Computed values

* Ge5Si3 (space group No. 38): GFN1-xTB (tight binding) lowest zone-centre optic mode frequency (negative when imaginary) 57.01 cm⁻¹